Calculated properties

- Ba2SiSb4 (No. 122): r2SCAN volume per atom 36.5 Å³ per atom
- MgHgS2 (P-4m2): r2SCAN G-modulus 17 GPa, modulus of elasticity 47 GPa
- vanadia (No. 85), temperature: 900, bands: hse06, carriers: electrons, doping: 19: strained cells' levels (r2SCAN, without spin-orbit coupling) electron deformation potential 1.9 eV
- Re4TlRb3Se10 (No. 146): r2SCAN+rVV10 ρ_calc 6.23 g/cc, energy relative to competing phases 29 meV/atom, cohesive energy of the solid 4.26 eV per atom
- Be16BC7 (No. 225): r2SCAN ρ_calc 2.41 g/cc, energy relative to competing phases 40 meV/atom, cohesive energy of the solid 5.23 eV per atom, density of states at the Fermi level 0.10 per eV per atom
- α-chromic oxide, wavelength: 193: HSE06 with independent particles, at long wavelengths static refractive index (HSE06, independent-particle approximation) 2.19, HSE06 independent-particle birefringence in the long-wavelength limit 0.019 [experiment: refractive index = 2.551 (visible)]
- Rh2B (No. 225): PBEsol enthalpy of formation -0.14 eV per atom
- LiNa2K3AsP17 (No. 1): HSE06 volume per atom 26.3 Å³ per atom
- Cd2HgSeS2 (No. 119): r2SCAN+rVV10 ρ_calc 5.98 g/cc, energy relative to competing phases 44 meV/atom, cohesive energy of the solid 2.61 eV per atom
- WTa2Si6 (No. 139), (110) facet: r2SCAN+rVV10 work function φ 4.18 eV
- Zn2BeNi3 (No. 164): r2SCAN bulk modulus B 176 GPa
- CsAuSi (P63/mmc): r2SCAN total magnetic moment per atom 0.00 μ_B/atom
- In2Ag3TlS6 (No. 21): r2SCAN+rVV10 volume per atom 24.6 Å³ per atom
- MgCu7Ge8O24 (No. 10), temperature: 300: Boltzmann equation in r2SCAN (remark: without scattering by spins) r2SCAN BTE lattice thermal conductivity at 300 K, averaged over x, y and z 6.93 W/(m K)
- Zr2CI2 (P-3m1): r2SCAN+D4 total magnetic moment per atom 0.00 μ_B/atom
- gallium monosulfide (No. 160): r2SCAN calculated smallest direct band-gap energy E_g,dir 2.36 eV [experiment: GaS (hexagonal layered, P63/mmc): smallest direct gap = 3.1 eV]
- changchengite (IrBiS): r2SCAN+rVV10 ρ_calc 12.28 g/cc, energy relative to competing phases -41 meV/atom, cohesive energy of the solid 4.73 eV per atom [experiment: density = 12.41 g/cm³ (pyrite type, 298 K, ordered, X-ray density)]
- WNbLiO6 (No. 146): r2SCAN ρ_calc 5.98 g/cc, cohesive energy of the solid 6.24 eV per atom
- Nb6SiSb (No. 210): r2SCAN with the coupling to phonons linear specific heat coefficient at the r2SCAN level 28.21 mJ/(mol K²)
- half-Heusler BiNiY: r2SCAN bulk modulus B 88 GPa
- In5YAs6 (No. 8): r2SCAN ρ_calc 5.23 g/cc, energy relative to competing phases 129 meV/atom, cohesive energy of the solid 3.28 eV per atom
- TbBeGe (P63/mmc): r2SCAN line resistivity at 8 nm linewidth and 300 K (square cross-section, r2SCAN) 33.8 uOhm cm
- In4Te5 (P-3m1), spin-orbit: if heavy: Eliashberg theory (on r2SCAN's linear response, with PBEsol's spin-orbit correction) ξ_0 (clean limit, r2SCAN + any SOC correction) 497 nm, product λ⟨ω²⟩ of EPC constant and mean square phonon frequency in r2SCAN, with any SOC correction 44 meV²
- CoNi4O8 (No. 166): r2SCAN+U largest atomic magnetic moment 2.60 Bohr magnetons, magnetization 0.09 T, energy advantage of parallel spin alignment over the best alternative arrangement -107 meV per magnetic atom
- TaKO2 (No. 160): r2SCAN enthalpy of formation -2.27 eV per atom
- Tl2Pd5Se6 (P42/mnm): r2SCAN total magnetic moment per atom 0.00 μ_B/atom
- MgAlBiTe (R3m): G₀W₀@r2SCAN, with spin-orbit coupling where it matters, at 300 K G0W0 hole density-of-states effective mass 0.27 m₀
- Pd2Mg2GeTe (No. 115), (103) facet: r2SCAN+rVV10 surface energy per unit area 0.98 J/m2
- Ca2HgAs2 (Cmc21): HSE06 total magnetic moment per atom 0.00 μ_B/atom
- MnBe2 (P63/mmc): r2SCAN total magnetic moment per atom 0.00 μ_B/atom
- CrF2 (P42/mnm): r2SCAN+U calculated band gap E_g 1.84 eV
- CoFe4Ge2 (No. 166), (0001) facet: r2SCAN work function φ 4.17 eV